Simulation summary

With HSE06 on r²SCAN geometries, we obtain for an O atom (bonded to 3 In and 1 Ga; 2.58 Å from the defect) at an O vacancy (charge +2; the missing O was bonded to 3 In and 1 Zn; nearest metals In at 2.2 Å, Zn at 2.3 Å, In at 2.4 Å, In at 2.6 Å and Ga at 3.1 Å) in amorphous InGaZnO4 (remark: such values missed their lab check; a learned potential made the glass) a NQCC C_Q for ¹⁷O of -0.86 MHz.